Simulation summary

Task: estimate the PBEsol ΔSCF on r2SCAN+rVV10 geometries result for an F atom (in F5W; bonded to W, and to Ti of the surface; one of 4 alike) of the adsorbed product of the step WF6 → WF5* + F* on clean TiN(100) surface (adsorbed at a surface density of 0.86 × 10¹⁴ per cm²) (remark: not checked against measurements; the program warned about the relaxation's electronic state; the product may have lower forms).
Answer: BE(F 1s) + Φ(adsorbate-free surface) − BE(F 1s, F bonded to W in WF<sub>6</sub> gas) -5.31 eV